First-principles data

Crystal & Case & Method & Remark & Core-level As 3d5/2 binding energy (from the vacuum level of the adsorbate-free surface, calibrated to one measured line) [eV] \\
\hline
clean InAs(110) surface & surface As atom (bonded to H and 3 In; 0.3 Å below the adsorbate-free surface's top heavy atom) beside the adsorbed product of the step N2H4 → NHNH2* + H* (N2H4 dissociates at a bond to H), coverage 0.64 per nm² & PBEsol ΔSCF on r2SCAN+rVV10 geometries & its lab check passed, but had no case like this; its calibration, in a metal, may not carry over; the product may have lower forms & 46.01 \\
clean GaAs(110) surface & surface As atom (bonded to 3 Ga, and to F of the adsorbate; 0.4 Å below the adsorbate-free surface's top heavy atom) beside reacted XeF2 (split into Xe (with no bond to the surface), F (on Ga) and F (on As)), coverage 0.74 per nm² & PBEsol ΔSCF on r2SCAN+rVV10 geometries & its lab check passed, but had no case like this; its calibration, in a metal, may not carry over; other products may be lower & 46.94 \\
bare AlN(10-10) & As atom (bonded to 3 H, and to Al of the surface) of intact adsorbed AsH3, coverage 1.08 per nm² & PBEsol ΔSCF on r2SCAN+rVV10 geometries & its lab check passed, but had no case like this; its calibration, in a metal, may not carry over; at best metastable, as a reacted form is lower & 48.34 \\